Simulation summary

[LAK on r2SCAN geometries] amorphous oxide with a metal composition of In:Ga:Zn = 2:1:1, Zn atom (bonded to 4 O at 1.94 to 2.11 Å), no defects, quench #1 (remark: such values missed their lab check; a learned potential made the glass): electric quadrupole interaction constant C_Q(⁶⁷Zn) = 31.8 MHz
[r2SCAN+rVV10] 6-atom Ag cluster on hydroxylated α-Al2O3(0001), with 15.3 bridging OH per nm², lowest-energy non-flat-lying structure: shortest Ag-Ag bond length in the cluster = 2.65 angstrom, shortest bond length to surface O = 2.33 angstrom, sum of the Bader charges of the cluster atoms = -0.01 e, Σm_Hirshfeld over the cluster atoms (spin only) = 0.0 μ_B, E_adh (vs. isolated cluster at its as-adsorbed geometry, positive if bound) = 2.35 eV
[r2SCAN-D4//ωB97X-D3(BJ)] gaseous WF2(OH)⁻, triplet, anion of: difluoro(hydroxo)tungsten (remark: the singlet is spin-contaminated, so the true gap is probably about twice this): singlet–triplet electronic energy gap (ES − ET) = 0.30 eV
[BEEF-vdW on rev-vdW-DF2 geometries] clean monoclinic HfO2(-111), ordered monolayer of the phosphonic acid C12H27O3P (R-PO(OH)2 → RPO3H* + H*, R = dodecyl, H* on a surface anion), 2.29 molecules/nm², 1 per cell (remark: not checked against measurements; protons moved, so the layer isn't quite the equation's product): SAM formation energy per molecule vs the unfunctionalized surface and gas-phase precursor (negative if exothermic) = -3.69 eV
[r2SCAN meta-GGA] AlN (space group P6_3mc, #186), growth-type intrinsic stacking fault (I1) on (0001), hole concentration 2×10²⁰ cm⁻³: expansion normal to the fault plane = 0.035 angstrom
[transition-state theory on RPBE//r2SCAN+rVV10] clean Si(001)-2×1, strained by −3.0% in its plane, reaction Si2H6(g) → Si2H5* + H* (dissociative adsorption) at the two atoms of one dimer (bare Si and bare Si), 2.22 nm² cell (remark: r2SCAN+rVV10 missed its lab check on barriers): log10 of the reaction rate per free site in s⁻¹ from the gas at 1 Torr and 400 °C = -2.2, log10 of the reaction rate per free site in s⁻¹ from the gas at 1 Torr and 600 °C = -1.5, log10 of the reaction rate per free site in s⁻¹ from the gas at 1 Torr and 800 °C = -0.9, log10 of the reaction rate per free site in s⁻¹ from the gas at 1 Torr and 1000 °C = -0.5
[PBEsol ΔSCF on r2SCAN+rVV10 geometries] clean Mo(110) surface, C atom (in C2H6N; bonded to 3 H and N; one of 2 alike) of reacted Mo(NtBu)2(NMe2)2 (split into C10H24MoN3 (on Mo) and C2H6N (on Mo)), adsorption density 0.65 nm⁻² (remark: its lab check passed, but had no case like this; other products may be lower): carbon 1s electron binding energy below the Fermi level after calibration against a single experimental peak = 285.40 eV
[HISS] an O vacancy with added H near the interface of amorphous HfO2 on amorphous InGa3Zn2O8, 1.0 Å into the amorphous HfO2 from interface 1 (remark: one site in one model; shallow levels aren't counted; the passivant doesn't stay bonded at the defect; includes a wider rearrangement of the stack): stable charge q between the valence and conduction band edges of a-InGa3Zn2O8 = 3 e
[HSE06 on r2SCAN+rVV10 geometries] 3-layer WSe2 with AbA CaC AcA stacking, stacking written from the bottom layer up, anion sites capitalized (remark: not checked against measurements): VBM at Γ relative to the vacuum level above = -5.294 eV, layer 1 contribution to the VBM (layers counted from the bottom) = 24 %, layer 2 contribution to the VBM (layers counted from the bottom) = 57 %, layer 3 contribution to the VBM (layers counted from the bottom) = 19 %, conduction band edge Ec at 0.53 of the Γ–K distance from the zone center, relative to the vacuum level on the upper side = -3.546 eV, contribution of layer 1 from the bottom to the conduction band minimum = 17 %
[CCSD(T)//ωB97X-D3(BJ)] dissociative electron ionisation of an isolated AsHBr molecule into AsH⁺, atomic bromine and 2 outgoing electrons (remark: not checked against measurements): thermochemical reaction threshold ΔE(0 K) = 12.04 eV
[r2SCAN+rVV10] HfO2 in the centrosymmetric orthorhombic Pbcn structure with aluminum and scandium substituting for 6.25% and 6.25% of the cations, respectively, and charge-balancing vacancies at 3.12% of the oxygen positions, 0 GPa, Hf28Al2Sc2O62 quasirandom supercell, single configuration: average volume per cation = 35.57 Å^3
[optB88-vdW//r2SCAN+rVV10] bare (100) face of TiN, MoO2Cl2 adsorbed on a full inhibitor layer of acetylacetone (enol) (bound by Hacac → C5H7O2* + ½ H2; 3.4 per nm²), less one molecule per cell,, A = 1.78 nm² per cell (remark: not checked against measurements; it binds more strongly between the inhibitors; the adsorbed precursor is ionized, so this holds only at about one per cell): non-dissociative adsorption energy (negative if bound) = -1.07 eV